Simulation summary

Formula	Symmetry	Case	Theory	Result
PuB12	Fm-3m	-	r2SCAN	electronic density of states near the Fermi level (within about 0.4 eV) 0.161 states/eV per atom; degree of spin polarisation around E_F 20.41 %; max. atomic spin moment m_s 4.225 Bohr magnetons
ZrTiIr₄Cu₂	P4/mmm, No. 123	at p = 4 GPa	PBEsol	electronic density of states near the Fermi level (within about 0.4 eV) 0.701 states/eV per atom